DFT results

Crystal	Space group	Functional	Shear modulus G [GPa]	Elastic modulus (E) [GPa]	Poisson's ratio	Mass density [g/cc]	Hydrostatic bulk modulus [GPa]	Elastic anisotropy (universal index)
NiCoO3	P-1	r²SCAN+U	109	278	0.28	6.02	206	0.05